Computed values

| Compound | System | Functional | Remark | Enthalpy at 298 K with respect to the infinitely separated reactants [kJ/mol] |
|---|---|---|---|---|
| prereactive complex in the gas-phase abstraction reaction of IrCl3 with SiCl3 forming IrCl2 and SiCl4 | S = 3/2 | ωB97M-V//ωB97X-D3(BJ) | not checked against measurements; strong spin-orbit coupling is left out | -204.5 |
| the product complex of the gas-phase ligand exchange MoO2F2 + BCl3 → MoO2ClF + BCl2F | singlet | r2SCAN-D4//ωB97X-D3(BJ) | not checked against measurements | -64.5 |